DFT results

crystal; symmetry; system; theory; remark; result
Mo3Si4; I4/mmm, No. 139; (112) facet; DFT-r2SCAN; -; work function 4.15 eV
TlLa16In14IrO48; P-1; -; r2SCANh; -; volume 13.9 Å³/atom
In2Se3 (indium sesquiselenide); Cm, No. 8; -; r2SCAN+rVV10; -; magnetic moment 0.00 μB/atom
GaAl3N4; Pmn21; C on N's site; the study of a defect (r2SCAN+rVV10, against HSE06's band edges, with one trapped carrier's self-interaction removed); -; defect's formation energy in mid-gap, under the growth that favours it 2.68 eV
In(SeO4)(OH); P21/c, No. 14; -; HSE06+D3; -; theoretical band gap 4.89 eV
LaTe3 (lanthanum tritelluride); Cmcm, No. 63; -; r2SCAN+D4; -; "shear modulus 23 GPa; Young's modulus 57 GPa"
Cu2BeSiTe3Se; P1, No. 1; (111) facet; DFT-r2SCAN; may be polar; surface energy 0.42 J/m2
HfMoTe4; Pmn21, No. 31; -; r2SCAN+D4; -; "largest atomic moment 1.74 μB; magnetisation 0.00 T; size of the spin polarisation at Fermi level 0.00 %; lead of parallel spins over the best other order -51.2 meV per magnetic atom"
tetragonal Mo2B; I4/mcm; (001) surface; DFT-r2SCAN; -; surface energy 3.00 J/m2
Mg2FeRu(P2O7)2; P-1; -; r2SCAN+rVV10; -; formation energy -2.32 eV/atom
CsCuWTe4; I-4; (100) surface; r2SCAN+rVV10; -; surface energy 0.22 J/m2
LiCaYMg3N4; Pc, No. 7; (010) facet; r2SCAN+rVV10; -; surface energy 1.68 J/m2